Formula, Case, Functional, Length of the new Si-Si bond in the product (shorter of two) [Å], Length of the new Si-Si bond in the product (longer of two) [Å]
"chlorine-passivated (2×1) reconstruction of the silicon (001) surface, outside the reaction site", "reaction Si4H10(g) → Si2H5* + Si2H5* (dissociative adsorption) at the two atoms of one dimer (bare Si and bare Si), surface cell area 2.36 nm²", r2SCAN+rVV10, 2.35, 2.37